Simulation summary

cubic B3AsO6 (#205) by r2SCAN -> heat of formation -2.20 eV per atom
rhombohedral Ti3Si2N6 (#166) by r2SCAN -> heat of formation -1.56 eV per atom
trigonal NiTa2O6 (nickel tantalate) (#150) by r²SCANh -> heat of formation -2.78 eV per atom
triclinic Mg3Hf5O13 (#2) by r2SCAN -> heat of formation -3.49 eV per atom
Ta4CN3 (Fmm2) by r2SCAN -> heat of formation -1.09 eV per atom
tetragonal SrAu2O4 (#88) by HSEsol -> heat of formation -1.11 eV per atom
hexagonal Ta2CS2 (tantalum carbosulfide) (#186) by r²SCAN+rVV10 -> heat of formation -1.08 eV per atom
mullite-type Bi2Ga4O9 by r²SCAN+rVV10 -> heat of formation -1.90 eV per atom
orthorhombic CaBiMgO2(AsO4) (#62) by r2SCAN -> heat of formation -2.20 eV per atom
SnIr2Te2S (P21/c) by r²SCAN+rVV10 -> heat of formation -0.44 eV per atom
tetragonal Ti2IrPd2 (#139) by r2SCAN -> heat of formation -0.75 eV per atom
monoclinic Be15PtSe16 (#12) by r²SCANh -> heat of formation -0.42 eV per atom
cubic Sc2PdSn (#225) by PBEsol -> heat of formation -0.76 eV per atom
tetragonal KSr4Hf3Ti2ON9 (#129) by r2SCAN -> heat of formation -1.72 eV per atom
tetragonal La3SiN4 (#140) by r2SCAN -> heat of formation -1.46 eV per atom
orthorhombic Ba2PtGe2Si (#25) by r²SCAN+rVV10 -> heat of formation -0.75 eV per atom